Crystal & Symmetry & System & Theory & Remark & Result & measured \\
\hline
Ca$_8$Pd & Fm$\bar{3}$m & - & MS2 & doubtful & DOS within ~0.2 eV of E$_F$ 0.828 states/eV per atom & - \\
4H-silver & - & -3% uniaxial strain along [0001], other dimensions held & mBEEF & - & DOS within ~0.2 eV of E$_F$ 0.265 states/eV per atom; average Fermi velocity 14.20 10⁵ m/s & - \\
ZrTiN2 & C2/m & -3% uniaxial strain along [100] & r2SCAN & - & DOS within ~0.2 eV of E$_F$ 0.383 states/eV per atom; strain energy 11.73 meV per atom; uniaxial stress σ (positive in tension) -11.26 GPa & - \\
Ta$_3$Ti$_2$W$_3$ & Immm & -0.8% uniaxial strain along [001] & HISS & - & DOS within ~0.2 eV of E$_F$ 0.674 states/eV per atom; strain energy 0.881 meV per atom; uniaxial stress σ (positive in tension) -1.952 GPa & - \\
Co8NiAg & P3m1 & - & r2SCAN & - & DOS within ~0.2 eV of E$_F$ 0.618 states/eV per atom; spin polarisation in the vicinity of the Fermi level -58.71 %; largest local spin magnetic moment μ$_{spin}$ 1.861 Bohr magnetons & - \\
LaCo$_2$B$_2$ & I4/mmm & +3% uniaxial strain along [001] & LDA & - & DOS within ~0.2 eV of E$_F$ 0.471 states/eV per atom & - \\
Cs$_2$NaVI$_6$ & P$\bar{3}$m1 & +3% shear strain between [1-100] and [0001] & LDA & doubtful: the average over energy may be far from the value at the Fermi level itself, and can even change the other way & DOS within ~0.2 eV of E$_F$ 0.734 states/eV per atom & - \\
Ta3Pd & Cmmm & at 8 GPa & TPSS & - & DOS within ~0.2 eV of E$_F$ 0.920 states/eV per atom; average Fermi velocity 4.142 10⁵ m/s & - \\
Co$_2$Ag$_3$Al$_3$ & P4/mmm & at 5 GPa & r2SCAN+rVV10 & - & DOS within ~0.2 eV of E$_F$ 0.349 states/eV per atom; spin polarisation in the vicinity of the Fermi level -15.41 %; largest local spin magnetic moment μ$_{spin}$ 1.141 Bohr magnetons & - \\
Y$_3$TiN & Pm$\bar{3}$m & - & PBEsol & doubtful: two programs disagree under PBEsol & DOS within ~0.2 eV of E$_F$ 1.590 states/eV per atom; largest local spin magnetic moment μ$_{spin}$ 0.001 Bohr magnetons & - \\
CoRuNi$_2$Si$_4$ & P4mm & - & OFR2 & doubtful: the average over energy may be far from the value at the Fermi level itself, and can even change the other way & DOS within ~0.2 eV of E$_F$ 0.430 states/eV per atom & - \\
Cd$_4$Sb$_2$Se & I4/mmm & on the lattice of Cd4Sb2S & PBEsol+D3(BJ) & - & DOS within ~0.2 eV of E$_F$ 0.441 states/eV per atom & - \\
ordered Si$_{2.5}$Sn$_{1.5}$C & Cm & - & PBEsol & - & DOS within ~0.2 eV of E$_F$ 0.187 states/eV per atom & - \\
PtZrSe$_3$Te & Pm & +1.5% uniaxial strain along [001] & LDA & - & DOS within ~0.2 eV of E$_F$ 0.215 states/eV per atom & - \\
RuPtCuAl$_3$ & Pmm2 & - & PBEsol+SOC & - & DOS within ~0.2 eV of E$_F$ 0.770 states/eV per atom; largest local spin magnetic moment μ$_{spin}$ 0.571 Bohr magnetons; max. abs. orbital moment on a single atom 0.040 Bohr magnetons & - \\
TiMo$_3$ & R$\bar{3}$m & -1.5% biaxial strain in the (11-20) plane & r2SCAN & - & DOS within ~0.2 eV of E$_F$ 0.781 states/eV per atom; average Fermi velocity 5.400 10⁵ m/s; strain energy 8.149 meV per atom; average in-plane stress (tensile positive) -5.348 GPa & - \\
Ca2ScPd4Ge3 & P-4m2 & - & r2SCAN & - & DOS within ~0.2 eV of E$_F$ 0.456 states/eV per atom & - \\
Ti$_2$TaSn & P4$_2$/mmc & +2% biaxial strain in the (001) plane & HLE17 & - & DOS within ~0.2 eV of E$_F$ 1.828 states/eV per atom & - \\
iron & Fm$\bar{3}$m & +1.2% shear strain between [001] and [110] & PBEsol & - & DOS within ~0.2 eV of E$_F$ 1.590 states/eV per atom; average Fermi velocity 3.837 10⁵ m/s; spin polarisation in the vicinity of the Fermi level -8.73 %; largest local spin magnetic moment μ$_{spin}$ 0.480 Bohr magnetons; strain energy 1.548 meV per atom; shear component of the stress tensor 3.234 GPa & unstrained Fe (γ (fcc), Fm-3m): ordered moment = 0.7 μB (for Fe, approximate, metastable γ-Fe at low temperature) \\
SrLaPt2P2 & P-3m1 & +2% biaxial strain in the (0001) plane & PBEsol & - & DOS within ~0.2 eV of E$_F$ 0.255 states/eV per atom; strain energy 13.90 meV per atom; average in-plane stress (tensile positive) 5.197 GPa & - \\
Fe$_7$Ga & I4/mmm & - & r2SCAN & - & DOS within ~0.2 eV of E$_F$ 0.532 states/eV per atom; spin polarisation in the vicinity of the Fermi level -35.37 %; polycrystalline shear modulus in the Voigt-Reuss-Hill approximation 58.36 GPa; E$_{VRH}$ 156.9 GPa; elastic tensor component C$_{11}$ 285.0 GPa; elastic tensor component C$_{12}$ 90.38 GPa & - \\
Sr$_2$Pd$_4$As$_3$ & I$\bar{4}$m2 & at 4 GPa & r2SCAN & - & DOS within ~0.2 eV of E$_F$ 0.405 states/eV per atom & - \\
ZrTiNbSb & I4/mmm & - & r2SCAN+D3(BJ)-ATM & - & DOS within ~0.2 eV of E$_F$ 0.637 states/eV per atom & - \\
NiCo$_6$Ge & P$\bar{6}$m2 & +1.5% biaxial strain in the (0001) plane, other dimensions held & PBEsol & - & DOS within ~0.2 eV of E$_F$ 1.155 states/eV per atom; spin polarisation in the vicinity of the Fermi level -70.26 %; largest local spin magnetic moment μ$_{spin}$ 1.502 Bohr magnetons; strain energy 7.908 meV per atom; average in-plane stress (tensile positive) 7.594 GPa & - \\